amorphous 1:4:1 indium-gallium-zinc oxide, O atom (bonded to 1 In and 2 Ga; 3.71 Å from the defect) at interstitial H (charge -1; as a hydroxyl; nearest metals Ga at 2.5 Å, Zn at 2.7 Å, In at 2.7 Å, Ga at 3.0 Å and In at 3.0 Å) | HSE06 on r2SCAN geometries (remark: such values missed their lab check; a learned potential made the glass; it may ionize in a larger cell; metals trap two of the electrons, and in HSE06 such forms are almost never as stable as charge +1; includes a lasting rearrangement of the glass) | nuclear quadrupole coupling constant C_Q of ¹⁷O 5.50 MHz
amorphous 5:1:3 indium-gallium-zinc oxide, O atom (bonded to 1 In, 1 Ga and 2 Zn; 2.81 Å from the defect) at an O vacancy holding one H (charge -1; as H on metal; the missing O was bonded to 2 In, 1 Ga and 1 Zn; nearest metals Ga at 1.8 Å, In at 2.1 Å, In at 2.2 Å, Zn at 2.2 Å and In at 3.5 Å) | r2SCAN (remark: such values missed their lab check; a learned potential made the glass; it may ionize in a larger cell; metals trap two of the electrons, and in HSE06 such forms are almost never as stable as charge +1) | nuclear quadrupole coupling constant C_Q of ¹⁷O -3.58 MHz | EFG asymmetry parameter η 0.21
amorphous In-Zn-O with In:Zn = 2:1, O atom (bonded to 2 In and 2 Zn; 2.53 Å from the defect) at an O vacancy holding one H (charge +1; as H on metal; the missing O was bonded to 4 In and 1 Zn; nearest metals Zn at 2.1 Å, In at 2.3 Å, In at 2.3 Å, In at 2.5 Å and In at 2.7 Å) | HSE06 on r2SCAN geometries (remark: such values missed their lab check; a learned potential made the glass; the sign means little, as η is near 1) | nuclear quadrupole coupling constant C_Q of ¹⁷O -3.76 MHz
amorphous 1:3:2 indium-gallium-zinc oxide, O atom (bonded to 1 In and 2 Zn; to 2 In and 2 Zn without the defect; 3.48 Å from the defect) at interstitial H (charge -1; as a hydroxyl; nearest metals Zn at 2.6 Å, Zn at 2.7 Å, Ga at 2.7 Å, In at 2.8 Å and Ga at 2.9 Å) | HSE06 on r2SCAN geometries (remark: such values missed their lab check; a learned potential made the glass; metals trap two of the electrons, and in HSE06 such forms are almost never as stable as charge +1; the sign means little, as η is near 1) | nuclear quadrupole coupling constant C_Q of ¹⁷O 2.06 MHz
amorphous Ga-Zn-O with Ga:Zn = 1:5, O atom (bonded to 1 Ga and 3 Zn; 3.21 Å from the defect) at an O vacancy (charge +2; the missing O was bonded to 1 Ga and 2 Zn; nearest metals Zn at 2.0 Å, Zn at 2.7 Å, Ga at 2.7 Å, Zn at 2.8 Å and Zn at 3.0 Å) | r2SCAN (remark: such values missed their lab check; a learned potential made the glass; includes a lasting rearrangement of the glass) | nuclear quadrupole coupling constant C_Q of ¹⁷O 3.88 MHz | EFG asymmetry parameter η 0.45
Ga2O3 in the amorphous state, O atom (bonded to 3 Ga; 2.58 Å from the defect) at an O vacancy holding two H (charge 0; as two H on metals; the missing O was bonded to 3 Ga; nearest metals Ga at 1.6 Å, Ga at 2.0 Å, Ga at 2.1 Å, Ga at 3.0 Å and Ga at 3.6 Å) | LAK on r2SCAN geometries (remark: such values missed their lab check; a learned potential made the glass) | nuclear quadrupole coupling constant C_Q of ¹⁷O 4.91 MHz
In2O3 in the amorphous state, O atom (bonded to 3 In; 3.83 Å from the defect) at two interstitial H from a split H2 (charge 0; as one H on metal and a hydroxyl; the metals nearest to either H are In at 1.9 Å, In at 2.1 Å, In at 2.6 Å, In at 2.6 Å and In at 3.1 Å) | LAK on r2SCAN geometries (remark: such values missed their lab check; a learned potential made the glass; includes a lasting rearrangement of the glass) | nuclear quadrupole coupling constant C_Q of ¹⁷O 2.54 MHz
amorphous 2:1:1 indium-gallium-zinc oxide, O atom (bonded to 3 In and 1 Zn; 3.85 Å from the defect) at an O vacancy with one H 2.1 Å away (charge -1; as H on metal; the missing O was bonded to 2 In and 1 Ga; the metals nearest to the vacant site are Ga at 1.5 Å, In at 1.7 Å, In at 2.3 Å, Ga at 3.8 Å and In at 3.9 Å) | HSE06 on r2SCAN geometries (remark: such values missed their lab check; a learned potential made the glass; metals trap two of the electrons, and in HSE06 such forms are almost never as stable as charge +1) | nuclear quadrupole coupling constant C_Q of ¹⁷O -1.90 MHz
amorphous Ga-Zn-O with Ga:Zn = 2:1, O atom (bonded to 2 Ga and 1 Zn; 3.11 Å from the defect) at an O vacancy (charge +2; the missing O was bonded to 3 Ga; nearest metals Ga at 2.7 Å, Ga at 2.7 Å, Ga at 3.3 Å, Zn at 3.3 Å and Ga at 3.3 Å) | LAK on r2SCAN geometries (remark: such values missed their lab check; a learned potential made the glass) | nuclear quadrupole coupling constant C_Q of ¹⁷O 5.26 MHz
amorphous In-Ga-O with In:Ga = 3:1, O atom (neighbours Ga at 1.92 Å (which has 4 O), In at 2.21 Å (5 O), In at 2.32 Å (5 O), In at 2.48 Å (6 O); 3.15 Å from the defect) at an O vacancy holding one H (charge +1; as H on metal; the missing O was bonded to 2 In and 2 Ga; nearest metals Ga at 1.9 Å, In at 2.3 Å, Ga at 2.4 Å, In at 2.5 Å and Ga at 3.4 Å) | r2SCAN (remark: such values missed their lab check; a learned potential made the glass; the structure isn't a minimum in HSE06; includes a lasting rearrangement of the glass) | nuclear quadrupole coupling constant C_Q of ¹⁷O 2.79 MHz | EFG asymmetry parameter η 0.73
amorphous In-Zn-O with In:Zn = 1:2, O atom (neighbours Zn at 1.94 Å (which has 5 O), In at 2.08 Å (6 O), In at 2.08 Å (5 O); 3.18 Å from the defect) at an O vacancy holding one H (charge -1; as H on metal; the missing O was bonded to 3 Zn; nearest metals Zn at 1.7 Å, Zn at 1.7 Å, Zn at 2.8 Å, Zn at 3.1 Å and In at 3.1 Å) | HSE06 on r2SCAN geometries (remark: such values missed their lab check; a learned potential made the glass; it may ionize in a larger cell; metals trap two of the electrons, and in HSE06 such forms are almost never as stable as charge +1; includes a lasting rearrangement of the glass) | nuclear quadrupole coupling constant C_Q of ¹⁷O 4.80 MHz | EFG asymmetry parameter η 0.38
amorphous In-Ga oxide (In:Ga = 1:2), O atom (bonded to 1 In and 2 Ga; 2.73 Å from the defect) at interstitial H (charge -1; as H on metal; nearest metals Ga at 1.6 Å, In at 2.1 Å, Ga at 2.8 Å, Ga at 2.8 Å and Ga at 2.8 Å) | HSE06 on r2SCAN geometries (remark: such values missed their lab check; a learned potential made the glass; usually not the lowest form at this charge) | nuclear quadrupole coupling constant C_Q of ¹⁷O 3.27 MHz
amorphous In-Zn oxide (In:Zn = 5:1), O atom (bonded to 3 In; to 4 In without the defect; 2.80 Å from the defect) at interstitial H (charge -1; as H on metal; nearest metals In at 1.7 Å, In at 2.5 Å, In at 3.1 Å, In at 3.3 Å and In at 3.4 Å) | LAK on r2SCAN geometries (remark: such values missed their lab check; a learned potential made the glass; usually not the lowest form at this charge; includes a lasting rearrangement of the glass) | nuclear quadrupole coupling constant C_Q of ¹⁷O 1.81 MHz
amorphous 1:1:2 indium-gallium-zinc oxide, O atom (bonded to 1 In and 2 Ga; 3.49 Å from the defect) at two interstitial H from a split H2 (charge 0; as one H on metal and a hydroxyl; the metals nearest to either H are Zn at 1.6 Å, Zn at 2.5 Å, In at 2.6 Å, In at 2.6 Å and In at 2.8 Å) | LAK on r2SCAN geometries (remark: such values missed their lab check; a learned potential made the glass) | nuclear quadrupole coupling constant C_Q of ¹⁷O 5.97 MHz
amorphous 1:2:1 indium-gallium-zinc oxide, O atom (bonded to 2 In, 1 Ga and 1 Zn; 3.06 Å from the defect) at interstitial H (charge -1; as a hydroxyl; nearest metals Ga at 2.5 Å, In at 2.7 Å, In at 3.0 Å, Ga at 3.1 Å and Zn at 3.1 Å) | r2SCAN (remark: such values missed their lab check; a learned potential made the glass; it may ionize in a larger cell; metals trap two of the electrons, and in HSE06 such forms are almost never as stable as charge +1) | nuclear quadrupole coupling constant C_Q of ¹⁷O -1.94 MHz | EFG asymmetry parameter η 0.61
amorphous Ga-Zn oxide (Ga:Zn = 1:1), O atom (bonded to 3 Ga; 3.38 Å from the defect) at an O vacancy (charge 0; the missing O was bonded to 3 Ga; nearest metals Ga at 1.6 Å, Ga at 1.7 Å, Ga at 2.4 Å, Zn at 3.0 Å and Zn at 3.4 Å) | LAK on r2SCAN geometries (remark: such values missed their lab check; a learned potential made the glass) | nuclear quadrupole coupling constant C_Q of ¹⁷O 4.86 MHz
amorphous Ga-Zn oxide (Ga:Zn = 1:2), O atom (bonded to 1 Ga and 3 Zn; 2.84 Å from the defect) at an O vacancy holding one H (charge +1; as H on metal; the missing O was bonded to 1 Ga and 2 Zn; nearest metals Ga at 1.8 Å, Zn at 1.9 Å, Zn at 2.4 Å, Zn at 3.3 Å and Zn at 3.4 Å) | LAK on r2SCAN geometries (remark: such values missed their lab check; a learned potential made the glass) | nuclear quadrupole coupling constant C_Q of ¹⁷O -2.34 MHz
amorphous 1:1:4 indium-gallium-zinc oxide, O atom (bonded to 4 Zn; 3.10 Å from the defect) at an O vacancy holding one H (charge +1; as H on metal; the missing O was bonded to 1 In and 2 Zn; nearest metals Zn at 1.7 Å, Zn at 1.7 Å, Zn at 2.8 Å, In at 3.0 Å and In at 3.3 Å) | r2SCAN (remark: such values missed their lab check; a learned potential made the glass; includes a lasting rearrangement of the glass) | nuclear quadrupole coupling constant C_Q of ¹⁷O -0.90 MHz | EFG asymmetry parameter η 0.67
amorphous In-Ga-O with In:Ga = 1:1, O atom (bonded to 2 In and 2 Ga at 1.93 to 2.20 Å), quenched, defect-free, sample ID 6 | HSE06 on r2SCAN geometries (remark: such values missed their lab check; a learned potential made the glass) | nuclear quadrupole coupling constant C_Q of ¹⁷O -2.35 MHz
amorphous InGaZnO4 generated with a cooling rate of 3 K/ps, O atom (bonded to 4 In; 3.69 Å from the defect) at an O vacancy (charge +2; the missing O was bonded to 2 In and 1 Ga; nearest metals In at 2.0 Å, Ga at 2.1 Å, Ga at 2.5 Å, In at 2.7 Å and Ga at 3.3 Å) | LAK on r2SCAN geometries (remark: such values missed their lab check; a learned potential made the glass) | nuclear quadrupole coupling constant C_Q of ¹⁷O -1.13 MHz
amorphous In-Ga-O with In:Ga = 2:1, O atom (bonded to 3 In and 1 Ga; 3.46 Å from the defect) at interstitial H (charge +1; as a hydroxyl; nearest metals Ga at 2.4 Å, Ga at 2.4 Å, Ga at 2.4 Å, In at 2.8 Å and In at 2.9 Å) | LAK on r2SCAN geometries (remark: such values missed their lab check; a learned potential made the glass) | nuclear quadrupole coupling constant C_Q of ¹⁷O -2.23 MHz
amorphous 3:2:1 indium-gallium-zinc oxide, O atom (bonded to 3 In and 2 Zn at 2.09 to 2.48 Å), quenched, defect-free, sample ID 5 | HSE06 on r2SCAN geometries (remark: such values missed their lab check; a learned potential made the glass) | nuclear quadrupole coupling constant C_Q of ¹⁷O -3.05 MHz
amorphous In-Zn-O with In:Zn = 1:5, O atom (bonded to 2 In and 2 Zn; 3.40 Å from the defect) at an O vacancy holding one H (charge -1; as H on metal; the missing O was bonded to 1 In and 3 Zn; nearest metals Zn at 1.6 Å, Zn at 1.9 Å, In at 2.1 Å, Zn at 2.5 Å and Zn at 3.1 Å) | r2SCAN (remark: such values missed their lab check; a learned potential made the glass; it may ionize in a larger cell; metals trap two of the electrons, and in HSE06 such forms are almost never as stable as charge +1; the sign means little, as η is near 1) | nuclear quadrupole coupling constant C_Q of ¹⁷O -2.67 MHz | EFG asymmetry parameter η 0.90
amorphous 3:1:1 indium-gallium-zinc oxide, O atom (of a hydroxyl; neighbours Zn at 2.00 Å (which has 4 O), In at 2.24 Å (5 O), In at 2.52 Å (5 O); H at 0.992 Å; 0.99 Å from the defect) at an O vacancy holding two H (charge +2; as one H on metal and a hydroxyl; the missing O was bonded to 3 In and 1 Zn; nearest metals In at 2.1 Å, In at 2.2 Å, Zn at 2.7 Å, In at 2.7 Å and Zn at 2.9 Å) | LAK on r2SCAN geometries (remark: such values missed their lab check; a learned potential made the glass) | nuclear quadrupole coupling constant C_Q of ¹⁷O -3.91 MHz | EFG asymmetry parameter η 0.42
amorphous 4:1:1 indium-gallium-zinc oxide, O atom (bonded to 1 In, 2 Ga and 1 Zn; 3.91 Å from the defect) at an O vacancy with one H 3.2 Å away (charge -1; as H on metal; the missing O was bonded to 2 In, 1 Ga and 1 Zn; the metals nearest to the vacant site are Ga at 1.5 Å, In at 1.9 Å, In at 2.1 Å, Ga at 3.7 Å and In at 3.8 Å) | r2SCAN (remark: such values missed their lab check; a learned potential made the glass; it may ionize in a larger cell; metals trap two of the electrons, and in HSE06 such forms are almost never as stable as charge +1; includes a lasting rearrangement of the glass) | nuclear quadrupole coupling constant C_Q of ¹⁷O 2.51 MHz | EFG asymmetry parameter η 0.45
amorphous 2:1:2 indium-gallium-zinc oxide, O atom (of a hydroxyl; neighbours In at 2.06 Å (which has 6 O), In at 2.12 Å (6 O); H at 0.999 Å; 1.0 Å from the defect) at interstitial H (charge -1; as a hydroxyl; nearest metals Zn at 2.6 Å, In at 2.6 Å, In at 2.9 Å, In at 2.9 Å and In at 3.0 Å) | r2SCAN (remark: such values missed their lab check; a learned potential made the glass; it may ionize in a larger cell; metals trap two of the electrons, and in HSE06 such forms are almost never as stable as charge +1; the sign means little, as η is near 1) | nuclear quadrupole coupling constant C_Q of ¹⁷O 5.40 MHz | EFG asymmetry parameter η 0.86
amorphous Ga-Zn-O with Ga:Zn = 5:1, O atom (bonded to 3 Ga; 2.66 Å from the defect) at an O vacancy (charge 0; the missing O was bonded to 3 Ga; nearest metals Ga at 1.3 Å, Ga at 1.4 Å, Ga at 3.0 Å, Ga at 3.2 Å and Ga at 3.5 Å) | LAK on r2SCAN geometries (remark: such values missed their lab check; a learned potential made the glass; includes a lasting rearrangement of the glass) | nuclear quadrupole coupling constant C_Q of ¹⁷O 6.21 MHz
amorphous In-Zn oxide (In:Zn = 1:1), O atom (bonded to 2 In and 2 Zn; 3.56 Å from the defect) at an O vacancy holding two H (charge 0; as two H on metals; the missing O was bonded to 3 In and 1 Zn; nearest metals Zn at 1.9 Å, In at 2.1 Å, In at 2.2 Å, In at 2.8 Å and In at 3.0 Å) | r2SCAN (remark: such values missed their lab check; a learned potential made the glass) | nuclear quadrupole coupling constant C_Q of ¹⁷O 2.13 MHz | EFG asymmetry parameter η 0.56
amorphous In-Ga oxide (In:Ga = 1:5), O atom (bonded to 3 Ga at 1.82 to 1.93 Å), defect-free, quenched sample 8 | r2SCAN (remark: such values missed their lab check; a learned potential made the glass) | nuclear quadrupole coupling constant C_Q of ¹⁷O 5.62 MHz | EFG asymmetry parameter η 0.41
amorphous In-Ga-Zn oxide (In:Ga:Zn = 1:3:6), O atom (bonded to 2 Ga and 2 Zn; 2.73 Å from the defect) at an O vacancy (charge +2; the missing O was bonded to 1 Ga and 3 Zn; nearest metals Zn at 2.3 Å, Zn at 2.5 Å, Zn at 2.6 Å, Ga at 2.8 Å and Zn at 3.2 Å) | LAK on r2SCAN geometries (remark: such values missed their lab check; a learned potential made the glass; includes a lasting rearrangement of the glass) | nuclear quadrupole coupling constant C_Q of ¹⁷O 3.61 MHz
amorphous 2:1:3 indium-gallium-zinc oxide, O atom (bonded to 1 In and 2 Ga; 2.88 Å from the defect) at an O vacancy holding one H (charge +1; as H on metal; the missing O was bonded to 1 Ga and 3 Zn; nearest metals Zn at 1.8 Å, Zn at 2.0 Å, Zn at 2.3 Å, Ga at 2.9 Å and Zn at 3.4 Å) | LAK on r2SCAN geometries (remark: such values missed their lab check; a learned potential made the glass) | nuclear quadrupole coupling constant C_Q of ¹⁷O 5.13 MHz
amorphous 5:1:6 indium-gallium-zinc oxide, O atom (bonded to 2 In and 2 Zn at 1.95 to 2.16 Å), quenched, defect-free, sample ID 6 | r2SCAN (remark: such values missed their lab check; a learned potential made the glass) | nuclear quadrupole coupling constant C_Q of ¹⁷O 1.84 MHz | EFG asymmetry parameter η 0.51